Formula; Space group; Case; Functional; Result
HfKCsF6; P3m1, #156; -1.2% isotropic strain within the (0001) plane; PBEsol; "energy relative to the unstrained cell 1.169 meV/atom; mean in-plane stress, positive in tension -0.592 GPa"
scandium aluminate; R3c, #161; +1% isotropic strain within the (0001) plane; MACE-MPA-0 (machine-learned potential); "energy relative to the unstrained cell 2.837 meV/atom; mean in-plane stress, positive in tension 4.492 GPa"
NbHf5C6; C2/m, #12; -2% isotropic strain within the (001) plane; MACE-MPA-0 (machine-learned potential); "energy relative to the unstrained cell 19.66 meV/atom; mean in-plane stress, positive in tension -13.04 GPa"
Cu2FeWSb2; P4mm, #99; +3% strain applied along the [110] axis; PET-OMat-S (machine-learned potential); "energy relative to the unstrained cell 6.741 meV/atom; uniaxial stress, positive in tension 4.274 GPa"